double perovskite Ba2ZnMoO6; HSE06 hybrid DFT; calculated band gap E_g: 3.61 eV